DFT results

According to r2SCAN+rVV10, In7BSe20 (Cm, monoclinic) has a density of 5.27 g/cm³, an energy above competing phases of 68 meV/atom and a cohesive energy of 3.19 eV/atom.